Simulation summary

## vitreous AlN, one Ne atom, one cell's bottleneck, TS, ring atoms: 4 Al + 4 N, center to nearest atom of undisturbed glass: 1.85 Å, shortest contact: Ne–Al 1.99 Å
r2SCAN+rVV10 results
remark: a learned potential made the glass; bonds of the glass change
Bader charge of Ne: -0.13 e
largest displacement of an atom of the glass: 0.88 Å
strain energy of the glass: 0.84 eV
strain energy that stays once the gas is removed: 0.05 eV

## the gas-phase reaction SnH2Me2 → SnH2Me + Me
a collision-limit estimate on r2SCAN-D4//PBE0-D3(BJ) results
remark: not checked against measurements
log10 of an upper bound on the high-pressure rate constant in s⁻¹ (200 °C): -10.7
log10 of an upper bound on the high-pressure rate constant in s⁻¹ (300 °C): -5.6
log10 of an upper bound on the high-pressure rate constant in s⁻¹ (400 °C): -2.1